Sn(SCN)2 (P-1, triclinic) by r2SCAN+rVV10 → average electron effective mass 1.50 m_0
CaPb2As2O6 (C2/m, monoclinic) by DFT-r2SCAN → average electron effective mass 0.61 m_0
Cs2LiTbCl6 (Fm-3m) by r2SCAN+rVV10 → average electron effective mass 1.50 m_0
Cu2NiF6 (C2/m, monoclinic) by r2SCAN+U → average electron effective mass 3.20 m_0
K2AcUS4 (P2/m, monoclinic) by r2SCAN+rVV10 → average electron effective mass 0.49 m_0
C8H11N4NaO8 (P-1) by r2SCAN+rVV10 → average electron effective mass 12.00 m_0
K2NaAs (P63/mmc, hexagonal) by r2SCAN+rVV10 → average electron effective mass 0.16 m_0
Li3Y3USe8 (R-3m, rhombohedral) by r2SCAN+rVV10 → average electron effective mass 8.60 m_0
YAgTe2 (P-421m) by r2SCAN+rVV10 → average electron effective mass 0.54 m_0
RbZnSbBr6 (P312, trigonal) by r2SCAN+rVV10 → average electron effective mass 1.30 m_0
RbBrF6 (R-3, rhombohedral) by DFT-r2SCAN → average electron effective mass 7.80 m_0
C16H17ClO4 (P-1) by r2SCAN+rVV10 → average electron effective mass 5.70 m_0
BaSrSi (F-43m, cubic) by DFT-r2SCAN → average electron effective mass 1.00 m_0
C12H12N2O7 (P21212) by r2SCAN+rVV10 → average electron effective mass 2.80 m_0
C14H12CaN2O10 (P-1, triclinic) by r2SCAN+rVV10 → average electron effective mass 16.00 m_0
CaFe3N3 (P21/m, monoclinic) by DFT-r2SCAN → average electron effective mass 4.50 m_0
NaErCl4 (P2/c, monoclinic) by r2SCAN+rVV10 → average electron effective mass 1.80 m_0
LiTlUBr6 (P-31c) by r2SCAN+U → average electron effective mass 17.00 m_0
BaLaCuTe2S (Cmcm) by r2SCAN+rVV10 → average electron effective mass 0.51 m_0
Li2TaO3 (Fddd) by DFT-r2SCAN → average electron effective mass 2.30 m_0
TbTmGeCl2 (P3m1) by r2SCAN+rVV10 → average electron effective mass 0.29 m_0
K6O2S (C2/m, monoclinic) by r2SCAN+rVV10 → average electron effective mass 0.46 m_0
alpha-BaCu4S3 by DFT-r2SCAN → average electron effective mass 0.58 m_0
Na4CuAuAs2 (C2/m, monoclinic) by DFT-r2SCAN → average electron effective mass 0.25 m_0
Rb3Na2AuSb2 (R-3m, rhombohedral) by r2SCAN+rVV10 → average electron effective mass 0.23 m_0
Li5CrBr8 (Cmmm) by r2SCAN+U → average electron effective mass 3.20 m_0
FrBe4As3 (P4/mmm, tetragonal) by DFT-r2SCAN → average electron effective mass 0.37 m_0
CdNpTiO6 (P-31c) by DFT-r2SCAN → average electron effective mass 3.20 m_0
ThZrF8 (P21/c) by DFT-r2SCAN → average electron effective mass 9.40 m_0
CsSmMnBr6 (P312, trigonal) by r2SCAN+U+rVV10 → average electron effective mass 1.30 m_0
LiRuF6 (R-3, rhombohedral) by DFT-r2SCAN → average electron effective mass 19.00 m_0
K4U3NbO12 (Im-3m, cubic) by r2SCAN+U → average electron effective mass 4.50 m_0